Task: estimate the hybrid DFT (HSE06) result for a P vacancy near the interface of Al2O3 on In-terminated InP(001) (4.9 Å into the InP from interface 2, the lower cation-terminated (001) face of InP against Al2O3, at a site bonded to 4 In) (remark: one site in one model; a metastable level; this method missed its lab check; includes rebonding).
Answer: vertical charge transition level above the InP VBM (charge +2 → +1) 0.81 eV, E_relax after vertical transition (+2 → +1) 0.69 eV and mass-weighted displacement ΔQ between charge states +2 and +1 9.8 amu^½ Å